At the r2SCAN+rVV10 level, GeIn3SbS7 (P3m1) shows a computed VBM–CBM gap of 0.70 eV.
At the DFT-PBEsol level, orthorhombic NiCoMoSi₆ (Imm2, #44) shows an E_f of -0.33 eV/atom.
At the DFT-HSE06 level, orthorhombic MoW₂S₆O₃ (Cmmm, #65) shows a computed VBM–CBM gap of 0.00 eV.
At the LDA (VWN) level, tetragonal vanadium dioxyfluoride (P4/mmm, #123) shows a computed VBM–CBM gap of 0.00 eV.
According to DFT-PBE, monoclinic VHfO₄ (Pc, #7) has a cell volume per atom of 10.8 A^3/atom.
At the PBE+D3(BJ) level, trigonal NbSeTe (P3m1, #156) ((0001)-plane biaxial strain: -3.6%) shows an out-of-plane strain normal to (0001) of 3.296 %.
At the SevenNet-0+D3(BJ) (machine-learned potential) level, CuAu-I GaAlAs₂ shows a cell volume per atom of 22.8 A^3/atom.
According to DFT-PBEsol, tetragonal VSrEuO₄ (I4mm, #107) (-2% strain applied along the [100] axis) has a largest local magnetic moment (spin contribution) of 6.417 Bohr magnetons, an elastic strain energy of 4.309 meV atom⁻¹ and a uniaxial stress (+ tensile, − compressive) of -5.367 GPa.